Simulation summary

Task: estimate the HSE06-D3(BJ)//r2SCAN+rVV10 result for the etch step (*O)Si(CH3)3 + HCl(g) → *OH + SiCl(CH3)3(g) (HCl breaking the last Si-O back bond) on α-cristobalite SiO2(101) with 2.4 OSiMe3 and 2.4 OH per nm² (1.63 nm² cell) (remark: not checked against measurements).
Answer: E_ads of the reactant prior to reaction (more negative = stronger binding) -0.49 eV, reaction energy ΔE = E(separated products) − E(separated reactants) 0.02 eV, reaction energy with products still adsorbed, relative to the separated reactants -0.50 eV and energy change on desorption of the gaseous product 0.53 eV

Q: What does r2SCAN give for a Zn atom (bonded to 4 O; 3.64 Å from the defect) at an O vacancy (charge 0; the missing O was bonded to 1 In, 1 Ga and 1 Zn; nearest metals In at 1.7 Å, Zn at 2.0 Å, Ga at 2.1 Å, Zn at 2.8 Å and Ga at 3.1 Å) in amorphous InGaZnO4 generated with a cooling rate of 3 K/ps (remark: such values missed their lab check; a learned potential made the glass; it may ionize in a larger cell; the sign means little, as η is near 1)?
A: The ⁶⁷Zn quadrupolar coupling constant C_Q is -23.6 MHz and the EFG asymmetry parameter η is 0.93.